DFT results

WMoSe4 (P-6m2), -2.25% uniaxial strain along [0001] by optB88-vdW (remark: without LO-TO splitting) => ω_max(Γ) 335 1/cm
Hg4ZnTe5 (Imm2) by Stillinger-Weber (force field) => V/N 33 A^3/atom
CdPbSeTe (R3m) by PET-OMAD-S (machine-learned potential) => lowest q = 0 optical phonon frequency ν_opt (minus sign if imaginary) 12.99 1/cm
In4NPAs2 (Pm), Pm order with 46% unlike pairs by PET-OMat-S (machine-learned potential) => V/N 25 A^3/atom
Cu2S (Pn-3m) by WC => computed E_gap 1.5 eV [expt.: Cu2S (phase not stated): band gap = 1.2 eV]
Zn2GeSiN4 (Pc) by DFT-PBE => ΔEf -0.5 eV/atom
Ni3Cu3Sn2 (Amm2), +2.4% biaxial strain in the (100) plane, other dimensions held by DFT-PBE => mean density of states in a window of roughly ±0.2 eV centred on EF 0.590 states/eV per atom, strain energy per atom 12.80 meV/atom, ⟨σ∥⟩ (tension positive) 5.986 GPa
In2AlAs2Sb (P3m1) by PET-MAD-S 1.6 (machine-learned potential) => V/N 29 A^3/atom